First-principles data

formula & space group & case & method & remark & E_form [eV] \\
\hline
AlB3N3As & Pm, #6 & V_N⁰ center (site 2 of 3), vs. pure elements, 32 atoms/cell & HSE06 hybrid DFT & doubtful: it includes the strain energy of another functional's geometry & 3.35 \\
Ca2Pd3AuSi4 & P-4m2 & neutral Pd vacancy (site 3 of 3), 40-atom cell, from the pure elements & WC & doubtful: it includes the strain energy of another functional's geometry & 1.96 \\